Calculations on vacancy-mediated cadmium diffusion in cubic titanium nitride (Fm-3m) (on the Ti sublattice, in a pair with one Ti vacancy) with optB86b-vdW on r2SCAN geometries (remark: the same calculation in r2SCAN missed its lab check) yield an activation energy of diffusion at a fixed vacancy concentration of 3.52 eV.